Simulation summary

the aqueous equilibrium [Cu(H2O)6]²⁺ + C6H12NO4⁻ ⇌ [Cu(C6H12NO4)(H2O)2]⁺ + 4 H2O, ligand, in any protonation state: bicinate / ωB97M-V/SMD//B3LYP-D4 with 12 explicit outer waters (remark: this method missed its lab check; the method's mean absolute error on like measurements is 2.5 log units) / log10 of the binding constant at 25 °C: 14.3 / standard Gibbs energy of reaction at 25 °C: -81.4 kJ/mol
amorphous SiO₂ surface bearing 4.1 OH per square nanometre, etch step (*O)Si(OH)3 + H2O(g) + H2O(g) → *OH + H2O(g) + Si(OH)4(g) (H2O breaking the last Si-O back bond, with a second H2O as the proton's relay; once the site has reacted with 1 H2O), at a site where one Si atom starts bonded to O at 1.61, O at 1.62, O at 1.63, O at 1.64 Å, 1.45 nm² cell / RPBE//r2SCAN+rVV10 (remark: not checked against measurements; one patch of a glass that a learned potential made; one site of one small amorphous model; the surface is metastable, as it has a lower form) / co-adsorption energy of both molecules before reaction (negative if bound): -0.38 eV / reaction energy (from the separated reactants to the separated products): -0.17 eV / reaction energy (from the separated reactants to the separated products, at the best site found): -0.26 eV / reaction energy (from the separated reactants to the adsorbed products, before desorption): -0.22 eV / desorption energy of both gaseous products: 0.05 eV